Relaxed structures from a DFT study of N on Si's site at the C core of the Frank partial of vacancy type in SiC (P63mc)

They can include metastable forms and reference structures, such as a clean host or a free molecule. Learned potentials proposed many of the starting structures, and made any amorphous part.

The defect in the dipole's cell (C360NSi359, charge +1), relaxed in r2SCAN:
720
Lattice="15.9459 -19.0004 0.0069 16.0182 19.0004 0.1043 0 0 12.3107" pbc="T T T"
Si 21.263 -10.89 0.045
Si 19.473 -8.437 0.048
C 14.193 -6.476 0.05
Si 10.657 -5.569 0.029
C 21.252 -9.002 0.052
C 19.481 -6.549 0.07
Si 15.983 -5.928 0.067
Si 21.236 -5.869 0.073
C 16.028 -4.057 0.102
C 21.253 -4.003 0.093
C 10.697 -3.702 0.093
Si 17.794 -3.438 0.107
Si 12.5 -3.292 0.095
C 17.866 -1.564 0.147
C 12.491 -1.407 0.127
Si 21.36 -0.915 0.149
N 11.109 -0.781 0.056
C 9.026 2.808 0.132
Si 21.251 3.993 0.145
C 10.689 5.59 0.117
Si 7.116 5.736 0.069
C 16.01 5.927 0.122
C 21.277 5.854 0.106
Si 12.459 6.367 0.118
Si 17.772 6.572 0.114
C 7.127 7.642 0.066
C 12.468 8.244 0.096
C 17.767 8.463 0.09
Si 10.659 8.674 0.087
Si 15.99 9.075 0.091
C 10.662 10.555 0.065
Si 16.129 -0.931 0.155
C 16.131 0.93 0.189
Si 14.403 1.55 0.202
Si 19.544 1.552 0.22
C 14.3 3.403 0.158
C 19.495 3.423 0.154
Si 10.736 3.739 0.151
Si 16.039 4.056 0.15
C 11.089 0.674 0.269
C 21.279 0.916 0.302
Si 9.284 0.971 0.399
Si 6.345 0.24 1.239
C 4.493 -0.356 1.347
C 25.258 0.461 1.345
C 7.993 -3.318 1.411
C 2.627 -2.901 1.444
Si 4.453 -2.308 1.42
Si 0.786 0.325 1.426
C 16.781 -16.752 1.47
C 18.616 -14.201 1.522
C 13.232 -14.033 1.501
Si 15.029 -13.485 1.514
C 15.04 -11.565 1.543
C 9.73 -11.091 1.519
Si 13.285 -10.817 1.536
C 7.944 -8.379 1.502
Si 11.514 -8.14 1.541
C 6.163 -5.671 1.479
Si 7.966 -5.223 1.465
Si 24.229 -1.105 1.537
C 30.891 -0.305 1.537
Si 27.185 0.533 1.478
C 6.356 2.281 1.485
Si 2.661 2.879 1.472
Si 20.403 -13.52 1.55
C 20.4 -11.592 1.575
Si 18.605 -10.997 1.562
C 18.597 -9.097 1.581
C 13.264 -8.922 1.554
C 23.925 -8.756 1.6
Si 16.829 -8.455 1.576
Si 22.118 -8.311 1.596
C 16.843 -6.565 1.602
C 22.118 -6.443 1.609
C 11.517 -6.254 1.561
Si 18.611 -5.938 1.612
Si 13.332 -5.811 1.582
Si 23.866 -5.716 1.6
C 18.645 -4.065 1.639
C 13.381 -3.944 1.618
C 23.844 -3.895 1.596
Si 15.173 -3.413 1.638
Si 20.397 -3.407 1.64
Si 9.808 -2.984 1.604
Si 25.497 -2.98 1.591
C 29.108 -2.935 1.566
C 27.365 2.524 1.562
Si 29.186 3.029 1.575
Si 8.047 3.287 1.636
Si 23.879 3.804 1.576
C 8.033 5.196 1.616
C 23.933 5.651 1.588
Si 25.754 6.009 1.602
Si 9.777 6.086 1.647
Si 20.416 6.512 1.642
C 9.797 7.968 1.628
Si 7.982 8.366 1.606
C 15.12 8.415 1.634
C 20.418 8.395 1.62
Si 23.994 8.729 1.609
Si 13.328 8.937 1.63
Si 18.655 9.078 1.624
C 13.318 10.836 1.607
C 18.641 10.977 1.605
Si 11.509 11.293 1.601
Si 22.201 11.418 1.603
Si 16.857 11.632 1.603
C 11.495 13.209 1.588
C 16.84 13.555 1.582
Si 13.215 14.086 1.58
Si 18.637 14.173 1.576
Si 14.969 16.755 1.554
C 15.226 -1.549 1.664
C 20.488 -1.545 1.68
Si 13.492 -0.901 1.7
Si 18.73 -0.937 1.688
C 18.699 0.928 1.748
Si 16.965 1.564 1.728
C 11.666 3.252 1.676
C 16.898 3.438 1.693
C 22.094 3.361 1.688
Si 13.406 3.966 1.687
Si 18.645 4.057 1.689
C 13.364 5.82 1.66
C 18.642 5.932 1.657
Si 15.123 6.528 1.657
C 13.577 0.926 1.752
Si 11.832 1.435 1.798
Si 22.17 1.516 1.88
C 9.833 -1.177 1.975
C 8.765 -0.141 2.151
C 7.252 -0.577 2.624
Si 24.479 1.277 2.831
Si 7.161 -2.526 2.907
Si 3.56 0.307 2.923
C 14.04 -16.69 3.005
Si 15.871 -16.096 3.015
C 15.912 -14.17 3.048
Si 12.381 -13.292 3.045
Si 8.846 -7.844 3.042
C 8.831 -5.942 3.021
Si 5.305 -4.952 3.01
C 5.334 -3.01 2.972
C 1.717 -0.325 2.955
C 28.058 -0.269 3.04
C 3.586 2.237 3.002
Si 5.401 2.908 3.032
Si 17.71 -13.554 3.064
C 17.715 -11.635 3.094
C 12.383 -11.377 3.071
Si 15.94 -10.965 3.087
Si 21.264 -10.89 3.122
Si 10.637 -10.563 3.061
C 15.932 -9.068 3.108
C 21.252 -9.002 3.129
C 10.599 -8.669 3.072
Si 14.175 -8.356 3.098
Si 19.473 -8.437 3.126
Si 24.798 -8.048 3.141
C 14.19 -6.471 3.12
C 19.481 -6.549 3.147
C 24.799 -6.176 3.138
Si 15.98 -5.925 3.141
Si 10.656 -5.559 3.097
Si 26.52 -5.272 3.134
C 10.702 -3.686 3.147
Si 22.991 -3.32 3.134
C 26.492 -3.341 3.127
Si 28.157 -2.335 3.1
C 23.155 -1.423 3.108
Si 29.958 0.357 3.073
C 24.698 3.096 3.094
Si 26.544 3.329 3.111
C 5.382 4.867 3.082
C 26.601 5.253 3.136
Si 7.117 5.736 3.143
Si 23.075 6.334 3.139
C 7.127 7.642 3.141
C 23.077 8.209 3.146
C 10.662 10.555 3.142
C 21.302 10.849 3.144
C 15.973 10.979 3.146
Si 14.173 11.549 3.142
Si 19.535 11.586 3.142
C 14.146 13.491 3.122
C 19.524 13.505 3.12
Si 15.926 14.187 3.118
C 15.901 16.117 3.096
Si 17.724 16.75 3.086
Si 21.236 -5.869 3.151
C 16.023 -4.052 3.172
C 21.252 -4.003 3.17
Si 17.791 -3.437 3.181
Si 12.542 -3.328 3.179
C 17.856 -1.563 3.214
Si 16.112 -0.934 3.22
Si 21.359 -0.914 3.225
C 8.988 2.86 3.208
C 14.291 3.406 3.235
C 19.495 3.422 3.231
Si 10.736 3.722 3.223
Si 21.251 3.993 3.223
Si 16.033 4.056 3.226
C 10.695 5.581 3.187
C 16.01 5.927 3.199
C 21.276 5.854 3.183
Si 12.459 6.366 3.195
Si 17.771 6.571 3.191
C 12.468 8.244 3.173
C 17.768 8.463 3.168
Si 10.66 8.674 3.163
Si 21.321 8.959 3.156
Si 15.991 9.076 3.167
C 12.688 -1.503 3.261
C 16.125 0.929 3.263
Si 14.394 1.551 3.284
Si 19.544 1.552 3.296
Si 10.999 -0.857 3.354
C 11.042 0.921 3.38
C 21.279 0.916 3.379
Si 9.228 1.04 3.511
Si 6.335 0.226 4.312
C 4.485 -0.359 4.431
C 25.257 0.461 4.422
C 16.781 -16.752 4.548
Si 7.965 -5.225 4.543
C 7.99 -3.317 4.489
C 2.623 -2.902 4.524
Si 4.448 -2.31 4.5
Si 0.785 0.325 4.505
Si 2.661 2.879 4.55
C 18.616 -14.201 4.599
C 13.232 -14.033 4.579
Si 15.03 -13.485 4.591
Si 20.404 -13.52 4.628
C 15.04 -11.565 4.621
C 9.73 -11.091 4.597
Si 18.606 -10.996 4.64
Si 13.285 -10.815 4.613
C 13.265 -8.92 4.631
C 7.944 -8.38 4.58
Si 11.512 -8.138 4.617
C 11.516 -6.252 4.635
C 6.161 -5.673 4.556
C 29.108 -2.935 4.644
Si 24.228 -1.105 4.615
C 30.891 -0.306 4.615
Si 27.185 0.533 4.556
C 6.348 2.281 4.561
C 27.365 2.524 4.64
Si 14.969 16.754 4.632
C 20.4 -11.591 4.653
C 18.596 -9.096 4.658
C 23.924 -8.757 4.678
Si 16.828 -8.454 4.653
Si 22.118 -8.311 4.673
C 16.841 -6.563 4.677
C 22.117 -6.443 4.687
Si 18.609 -5.937 4.688
Si 13.337 -5.826 4.667
Si 23.865 -5.716 4.677
C 18.643 -4.063 4.714
C 13.394 -3.975 4.71
C 23.843 -3.895 4.674
Si 15.182 -3.416 4.721
Si 20.396 -3.406 4.715
Si 9.806 -3.012 4.694
Si 25.496 -2.979 4.669
Si 29.186 3.029 4.653
Si 8.033 3.308 4.718
Si 23.879 3.804 4.654
C 8.029 5.211 4.698
C 23.933 5.651 4.666
C 13.373 5.838 4.739
C 18.641 5.932 4.734
Si 25.754 6.009 4.679
Si 9.78 6.085 4.721
Si 15.127 6.536 4.735
Si 20.416 6.511 4.72
C 9.799 7.968 4.703
Si 7.982 8.365 4.683
C 15.123 8.42 4.712
C 20.417 8.393 4.699
Si 23.994 8.728 4.687
Si 13.329 8.938 4.707
Si 18.655 9.078 4.703
C 13.318 10.837 4.685
C 18.64 10.976 4.685
Si 11.509 11.293 4.679
Si 22.2 11.416 4.681
Si 16.856 11.632 4.681
C 11.495 13.209 4.666
C 16.838 13.554 4.661
Si 13.215 14.085 4.658
Si 18.634 14.172 4.655
C 15.277 -1.552 4.767
C 20.486 -1.545 4.754
Si 13.557 -0.912 4.797
Si 18.727 -0.937 4.761
C 13.572 0.926 4.831
C 18.698 0.927 4.823
Si 16.964 1.562 4.802
C 11.682 3.317 4.781
C 16.896 3.437 4.768
C 22.094 3.361 4.766
Si 13.414 3.99 4.771
Si 18.644 4.056 4.765
C 9.926 -1.177 4.909
Si 11.838 1.51 4.891
Si 22.17 1.515 4.957
C 8.762 -0.089 5.153
C 7.282 -0.561 5.694
Si 24.479 1.277 5.909
C 5.342 -3.003 6.049
Si 7.173 -2.513 5.983
C 1.716 -0.324 6.035
Si 3.559 0.306 6.002
C 14.04 -16.69 6.083
Si 15.871 -16.096 6.093
C 15.912 -14.17 6.126
Si 17.711 -13.555 6.142
Si 12.381 -13.292 6.122
C 12.383 -11.376 6.148
Si 10.637 -10.562 6.139
Si 8.846 -7.844 6.119
C 8.831 -5.942 6.099
Si 5.309 -4.948 6.087
C 28.059 -0.269 6.118
C 3.585 2.237 6.081
Si 5.4 2.908 6.109
C 17.716 -11.636 6.172
Si 15.941 -10.966 6.165
Si 21.263 -10.889 6.201
C 15.934 -9.07 6.186
C 21.251 -9.001 6.207
C 10.6 -8.668 6.15
Si 14.177 -8.361 6.178
Si 19.472 -8.436 6.203
Si 24.797 -8.047 6.218
C 14.194 -6.482 6.203
C 19.479 -6.547 6.225
C 24.799 -6.176 6.215
Si 15.982 -5.928 6.22
Si 21.235 -5.869 6.228
Si 10.659 -5.566 6.177
Si 26.52 -5.272 6.211
C 21.251 -4.002 6.247
C 10.706 -3.698 6.231
Si 22.99 -3.319 6.212
C 26.492 -3.341 6.205
Si 28.157 -2.335 6.178
C 23.153 -1.423 6.185
Si 29.959 0.357 6.151
C 24.699 3.096 6.171
Si 26.544 3.329 6.189
C 5.383 4.867 6.16
C 26.601 5.253 6.214
Si 7.117 5.742 6.226
Si 23.075 6.334 6.217
C 7.127 7.646 6.222
C 23.077 8.21 6.225
C 17.768 8.464 6.247
Si 10.66 8.674 6.241
Si 21.321 8.959 6.234
Si 15.992 9.078 6.246
C 10.662 10.555 6.22
C 21.303 10.85 6.223
C 15.973 10.98 6.225
Si 14.173 11.55 6.22
Si 19.536 11.587 6.22
C 14.146 13.492 6.2
C 19.526 13.508 6.198
Si 15.926 14.187 6.196
C 15.901 16.117 6.175
Si 17.724 16.75 6.165
C 16.03 -4.057 6.254
Si 17.796 -3.438 6.261
Si 12.548 -3.335 6.256
C 17.876 -1.565 6.299
C 12.693 -1.509 6.334
Si 16.142 -0.934 6.306
Si 21.356 -0.915 6.302
C 16.132 0.93 6.342
C 8.991 2.861 6.279
C 14.297 3.41 6.314
C 19.493 3.422 6.308
Si 10.736 3.746 6.309
Si 21.25 3.992 6.3
Si 16.037 4.058 6.305
C 10.69 5.599 6.272
C 16.012 5.93 6.277
C 21.276 5.854 6.261
Si 12.46 6.373 6.273
Si 17.773 6.573 6.27
C 12.468 8.249 6.251
Si 10.986 -0.871 6.413
Si 14.401 1.554 6.356
Si 19.543 1.551 6.373
C 11.045 0.915 6.451
C 21.277 0.915 6.456
Si 9.226 1.029 6.567
Si 6.346 0.239 7.388
C 4.493 -0.356 7.506
C 25.257 0.461 7.5
C 16.782 -16.752 7.627
C 6.165 -5.668 7.633
Si 7.969 -5.219 7.619
C 7.998 -3.309 7.568
C 2.628 -2.9 7.602
Si 4.455 -2.305 7.578
Si 0.787 0.325 7.584
Si 27.185 0.533 7.633
C 6.349 2.283 7.639
Si 2.662 2.878 7.628
C 18.617 -14.201 7.678
C 13.232 -14.033 7.656
Si 15.03 -13.485 7.669
Si 20.404 -13.521 7.706
C 15.041 -11.565 7.698
C 20.401 -11.592 7.731
C 9.731 -11.09 7.675
Si 18.606 -10.997 7.718
Si 13.285 -10.816 7.692
C 18.597 -9.097 7.736
C 13.265 -8.921 7.711
Si 16.828 -8.455 7.732
C 7.946 -8.378 7.659
Si 11.514 -8.139 7.696
C 11.519 -6.253 7.717
Si 13.34 -5.828 7.745
Si 25.496 -2.979 7.746
C 29.108 -2.935 7.722
Si 24.227 -1.105 7.692
C 30.892 -0.305 7.694
C 27.365 2.524 7.718
Si 29.186 3.029 7.731
Si 23.878 3.804 7.732
C 23.933 5.651 7.744
C 11.494 13.209 7.744
C 16.841 13.556 7.739
Si 13.215 14.086 7.736
Si 18.637 14.174 7.733
Si 14.97 16.755 7.711
C 23.924 -8.755 7.757
Si 22.117 -8.311 7.751
C 16.841 -6.564 7.758
C 22.117 -6.442 7.764
Si 18.609 -5.938 7.768
Si 23.865 -5.715 7.755
C 18.644 -4.064 7.796
C 13.401 -3.979 7.788
C 23.843 -3.895 7.751
Si 15.187 -3.417 7.799
Si 20.396 -3.406 7.795
Si 9.815 -3.011 7.78
C 15.287 -1.553 7.843
C 20.489 -1.545 7.837
Si 18.732 -0.938 7.846
Si 8.038 3.301 7.793
C 16.898 3.438 7.848
C 22.093 3.361 7.843
Si 13.416 3.992 7.848
Si 18.645 4.057 7.844
C 8.031 5.208 7.779
C 13.373 5.839 7.817
C 18.642 5.933 7.812
Si 25.754 6.009 7.757
Si 9.778 6.09 7.804
Si 15.128 6.537 7.812
Si 20.417 6.512 7.798
C 9.797 7.972 7.785
Si 7.982 8.367 7.763
C 15.123 8.421 7.789
C 20.418 8.395 7.778
Si 23.994 8.73 7.765
Si 13.329 8.939 7.786
Si 18.655 9.079 7.781
C 13.318 10.837 7.763
C 18.641 10.978 7.763
Si 11.509 11.294 7.757
Si 22.202 11.42 7.759
Si 16.857 11.633 7.76
Si 13.57 -0.911 7.857
C 13.579 0.928 7.902
C 18.7 0.927 7.903
Si 16.966 1.563 7.881
C 11.684 3.318 7.86
C 9.944 -1.178 8.002
Si 11.844 1.51 7.953
Si 22.169 1.515 8.034
C 8.772 -0.068 8.211
C 7.291 -0.544 8.774
Si 24.479 1.277 8.986
C 5.353 -2.996 9.128
Si 7.187 -2.496 9.061
C 1.722 -0.324 9.114
Si 3.569 0.307 9.08
C 14.04 -16.689 9.161
Si 15.871 -16.096 9.171
C 15.912 -14.17 9.204
Si 17.71 -13.555 9.219
Si 12.381 -13.292 9.2
C 17.715 -11.636 9.25
C 12.383 -11.377 9.226
Si 15.94 -10.966 9.243
Si 10.637 -10.562 9.217
C 10.601 -8.667 9.229
Si 8.849 -7.84 9.197
C 8.838 -5.934 9.176
Si 5.315 -4.941 9.164
C 28.058 -0.269 9.195
Si 29.958 0.357 9.229
C 3.588 2.236 9.16
Si 5.404 2.906 9.188
C 24.698 3.096 9.249
C 5.384 4.865 9.24
Si 17.727 16.751 9.242
Si 21.264 -10.891 9.279
C 15.933 -9.069 9.264
C 21.252 -9.002 9.285
Si 14.177 -8.358 9.258
Si 19.473 -8.437 9.281
Si 24.797 -8.047 9.296
C 14.192 -6.476 9.287
C 19.48 -6.548 9.303
C 24.799 -6.176 9.293
Si 15.981 -5.927 9.301
Si 21.236 -5.869 9.306
Si 10.665 -5.56 9.258
Si 26.52 -5.272 9.289
C 16.026 -4.055 9.338
C 21.252 -4.002 9.326
C 10.719 -3.686 9.319
Si 17.794 -3.438 9.342
Si 12.56 -3.332 9.328
Si 22.991 -3.32 9.29
C 26.492 -3.341 9.282
Si 28.156 -2.335 9.255
C 23.155 -1.423 9.264
Si 26.543 3.329 9.267
C 26.601 5.253 9.291
Si 7.118 5.734 9.306
C 21.277 5.854 9.339
Si 23.075 6.334 9.295
Si 17.773 6.573 9.348
C 7.128 7.642 9.302
C 12.468 8.247 9.33
C 23.077 8.21 9.302
C 17.768 8.465 9.324
Si 10.659 8.675 9.32
Si 21.322 8.962 9.313
Si 15.991 9.078 9.324
C 10.662 10.556 9.298
C 21.306 10.855 9.302
C 15.973 10.98 9.303
Si 14.173 11.55 9.298
Si 19.539 11.59 9.298
C 14.146 13.492 9.278
C 19.531 13.511 9.277
Si 15.927 14.188 9.274
C 15.903 16.118 9.252
C 17.868 -1.565 9.383
C 12.719 -1.508 9.391
Si 16.131 -0.934 9.39
Si 21.36 -0.915 9.382
C 16.132 0.93 9.422
Si 14.404 1.557 9.427
C 8.996 2.848 9.359
C 14.297 3.411 9.392
C 19.495 3.422 9.387
Si 10.737 3.735 9.388
Si 21.251 3.992 9.378
Si 16.038 4.059 9.383
C 10.692 5.591 9.353
C 16.012 5.93 9.355
Si 12.46 6.371 9.351
Si 11.031 -0.866 9.473
C 11.064 0.915 9.518
C 21.279 0.915 9.535
Si 19.544 1.552 9.452
Si 9.251 1.013 9.636
Si 6.365 0.236 10.475
C 8.038 -3.269 10.647
C 4.507 -0.356 10.589
C 25.257 0.461 10.578
C 16.782 -16.752 10.704
C 13.232 -14.033 10.734
Si 15.029 -13.485 10.747
C 7.947 -8.378 10.734
C 6.179 -5.653 10.71
Si 7.986 -5.202 10.697
C 2.63 -2.898 10.679
Si 4.459 -2.305 10.655
Si 0.787 0.325 10.66
Si 27.185 0.533 10.711
C 6.358 2.278 10.721
Si 2.662 2.879 10.705
C 18.616 -14.201 10.755
Si 20.403 -13.521 10.784
C 15.04 -11.565 10.776
C 20.4 -11.593 10.809
C 9.731 -11.091 10.752
Si 18.606 -10.997 10.796
Si 13.285 -10.816 10.77
C 18.597 -9.097 10.814
C 13.264 -8.921 10.789
C 23.924 -8.756 10.834
Si 16.829 -8.455 10.81
Si 22.118 -8.311 10.829
Si 11.514 -8.138 10.774
C 16.843 -6.565 10.835
C 22.117 -6.442 10.842
C 11.518 -6.251 10.797
Si 18.611 -5.938 10.845
Si 13.335 -5.816 10.83
Si 23.865 -5.715 10.833
C 23.843 -3.895 10.829
Si 25.497 -2.979 10.824
C 29.108 -2.934 10.799
Si 24.229 -1.105 10.77
C 30.892 -0.305 10.771
C 27.365 2.524 10.795
Si 29.186 3.029 10.808
Si 23.879 3.804 10.809
C 23.933 5.652 10.821
Si 25.754 6.009 10.835
Si 7.982 8.366 10.841
Si 23.995 8.73 10.842
C 13.318 10.837 10.841
C 18.641 10.979 10.84
Si 11.509 11.294 10.835
Si 22.208 11.427 10.836
Si 16.857 11.633 10.837
C 11.495 13.209 10.821
C 16.841 13.556 10.816
Si 13.215 14.086 10.813
Si 18.639 14.176 10.81
Si 14.97 16.755 10.788
C 18.645 -4.065 10.873
C 13.386 -3.955 10.881
Si 15.179 -3.417 10.884
Si 20.397 -3.407 10.873
Si 9.862 -2.991 10.89
C 15.261 -1.552 10.937
C 20.489 -1.545 10.915
Si 13.545 -0.898 10.925
Si 18.732 -0.937 10.925
Si 8.048 3.284 10.873
C 11.68 3.295 10.949
C 16.899 3.438 10.925
C 22.094 3.361 10.921
Si 13.416 3.983 10.929
Si 18.646 4.057 10.921
C 8.034 5.194 10.861
C 13.37 5.831 10.895
C 18.642 5.933 10.89
Si 9.777 6.087 10.881
Si 15.127 6.533 10.89
Si 20.417 6.512 10.876
C 9.797 7.969 10.862
C 15.122 8.418 10.867
C 20.418 8.395 10.855
Si 13.329 8.938 10.864
Si 18.655 9.079 10.858
C 13.586 0.932 10.978
C 18.7 0.927 10.981
Si 11.851 1.487 11.026
Si 16.966 1.564 10.96
Si 22.17 1.516 11.113
C 10.111 -1.136 11.188
C 8.864 -0.12 11.299
C 7.339 -0.558 11.856
Si 7.188 -2.506 12.146
Si 24.479 1.277 12.064
C 14.039 -16.689 12.238
Si 15.871 -16.096 12.248
Si 5.315 -4.943 12.243
C 5.352 -2.996 12.203
C 1.719 -0.323 12.189
Si 3.563 0.307 12.155
C 3.588 2.237 12.236
C 15.912 -14.17 12.281
Si 17.71 -13.555 12.297
Si 12.381 -13.292 12.278
C 17.715 -11.636 12.327
C 12.383 -11.377 12.304
Si 15.94 -10.966 12.32
Si 10.637 -10.562 12.294
C 15.933 -9.069 12.341
C 10.6 -8.668 12.306
Si 14.176 -8.358 12.334
Si 8.846 -7.843 12.274
C 8.833 -5.94 12.255
Si 28.157 -2.335 12.333
C 23.155 -1.423 12.342
C 28.058 -0.269 12.273
Si 29.958 0.357 12.306
Si 5.403 2.907 12.265
C 24.699 3.096 12.327
Si 26.544 3.329 12.344
C 5.382 4.865 12.316
C 15.902 16.118 12.329
Si 17.725 16.751 12.318
Si 24.798 -8.047 12.374
C 24.799 -6.176 12.37
Si 26.52 -5.272 12.367
Si 22.992 -3.32 12.368
C 26.492 -3.341 12.36
C 26.601 5.253 12.369
Si 23.075 6.334 12.372
C 23.077 8.211 12.379
Si 21.322 8.962 12.388
C 21.306 10.854 12.375
C 15.973 10.979 12.38
Si 14.173 11.55 12.375
Si 19.538 11.589 12.374
C 14.146 13.492 12.355
C 19.531 13.511 12.352
Si 15.927 14.188 12.351
